Computed values

We ran harmonic transition-state theory on rev-vdW-DF2 on the reaction Al(C2H5)2(EtCp)* → Al(C2H5)2* + (EtCp)* on Al-terminated RuAl(100) (remark: this method missed its lab check on barriers; no saddle, and the path may rise further) and found that its log10 of the forward rate constant in s⁻¹ at 200 °C is 11.8, its log10 of the forward rate constant in s⁻¹ at 300 °C is 11.9, its log10 of the forward rate constant in s⁻¹ at 400 °C is 12.1, its log10 of the reverse rate constant in s⁻¹ at 300 °C, per site at unit coverages is 11.2 and its log10 of the reactive sticking coefficient at 300 °C is 0.0.

When the reaction Mo(N(CH3)2)* → Mo(CH3NCH2)* + H* on Si-terminated Mo5Si3(110) is calculated with rev-vdW-DF2 (remark: the barrier may be too low, as DFT didn't follow the whole path), the C-H bond length in the transition state (breaking bond) is 1.66 Å, the imaginary frequency of the transition state (magnitude, rigid slab) is 856 cm^-1, the transition-state net Bader charge of the adsorbate is 0.18 e and the E_ZPE(TS) − E_ZPE(IS) is -0.17 eV.

When the Li(W) defect in W [Im-3m, no. 229] is calculated with DFT (r2SCAN) (remark: not checked against measurements), the Li defect formation energy (reference: elemental bulk Li) is 1.57 eV.

When Si in solid solution in TiB2 [P6/mmm, no. 191] (Δμi ≤ 0 and vacancy E_f ≥ 0 as the only bounds on the rich limits, no limits from other compounds) is calculated with RPBE on r²SCAN geometries (remark: the same calculation in r2SCAN missed its lab check; may not be converged with the cell's size; this route is in doubt), the equilibrium activation energy for diffusion by the Ti vacancy mechanism, relative to its most stable site (Ti-rich limit) is 13.23 eV and the Q (V_Ti mechanism, equilibrium, B-rich, from the most stable site) is 5.70 eV.

When the dissociation of an isolated CoOCl molecule into CoCl and O⁻ upon capture of a free electron is calculated with ωB97M-V//ωB97X-D3(BJ) (remark: not checked against measurements; unsure, as CCSD(T) disagrees), the thermodynamic threshold energy at 0 K is 2.39 eV.

When surface-bound atomic oxygen on ruthenium (10-10) (most favorable site, 1.4 O atoms nm⁻²) is calculated with rev-vdW-DF2, the vertical position of O above the clean surface's outermost atoms is 1.08 Å, the O–Ru NN distance is 2.02 Å and the Bader effective charge of O is -0.83 e.

We ran scalar-relativistic Hartree-Fock on an isolated neutral Al–Ge atom pair (ΔE = E_pair − ΣE_atom, lowest electronic state identified) (remark: not checked against measurements) and found that its pair interaction energy at an interatomic distance of 1.1 Å is 45.84 eV, its pair interaction energy at an interatomic distance of 1.2 Å is 31.93 eV, its pair interaction energy at an interatomic distance of 1.3 Å is 22.37 eV, its pair interaction energy at an interatomic distance of 1.4 Å is 15.53 eV, its pair interaction energy at an interatomic distance of 1.5 Å is 10.58 eV and its pair interaction energy at an interatomic distance of 1.6 Å is 7.003 eV.

We ran r²SCAN+rVV10 on a free-standing (111) film of 6 cation layers cut from cubic (fluorite, Fm-3m) CeO2 (bare) (remark: not checked against measurements) and found that its mean metal–ligand bond distance ⟨d⟩ in metal layer 1 numbered from the surface and averaged over the two faces is 2.342 Å, its mean metal–ligand bond distance ⟨d⟩ in metal layer 2 numbered from the surface and averaged over the two faces is 2.348 Å and its mean metal–ligand bond distance ⟨d⟩ in metal layer 3 numbered from the surface and averaged over the two faces is 2.350 Å.

We ran HSE06 (relaxed in HSE06) on a substitutional chlorine impurity (Cl_O) in amorphous In-Ga-Zn-O of composition In:Ga:Zn = 3:2:1 (mean of the values at the individual sites) (remark: a learned potential made the glass; not checked against measurements; some of its traps are shallow in r2SCAN, and may ionise in a larger cell) and found that its (1−/1+) transition level below the conduction band is -0.89 eV.

We ran r²SCAN-D4//ωB97X-D3(BJ) on the gas-phase dissociative electron attachment e⁻ + Co(CO)(NO)(SMe2) → Co(CO)(NO)⁻ + Me2S (remark: not checked against measurements) and found that its thermodynamic threshold energy at 0 K is -0.04 eV.

When a surface O atom (bonded to Si, and to Hf of the adsorbate; accepting an H bond from O; 0.6 Å below the adsorbate-free surface's top heavy atom) beside the adsorbed product of the step O-H* + O-Hf(NEtMe)3* → (O)2Hf(NEtMe)2* + HNEtMe (earlier: Hf(NEtMe)4 binds at O-H and loses NEtMe as HNEtMe) on amorphous SiO2 with a surface OH density of 4.1 nm⁻² (areal coverage of 0.69 per square nanometer) is calculated with PBEsol ΔSCF on r²SCAN+rVV10 geometries (remark: its lab check passed, but had no case like this; one small patch, and a learned potential made the glass; the surface is metastable, as it has a lower form; the product may have lower forms), the O 1s core-level binding energy (CLBE, from the surface's pre-adsorption vacuum level, aligned to one measured peak) is 537.16 eV and the O 1s chemical shift referenced to the substrate's own O 1s line is -1.00 eV.

When the Mg(Si) defect in 4H-SiC [P63mc, no. 186] (4H polytype, charge -1, spin 1/2, on the quasi-cubic site of Si, about Cs symmetry, nucleus: C with 3 Si at 1.85 to 1.86 Å and 1 Mg at 2.18 Å, with the most spin) is calculated with r²SCAN on HSE06 geometries, the spin density integrated over the atom's Voronoi cell is 0.471 electrons.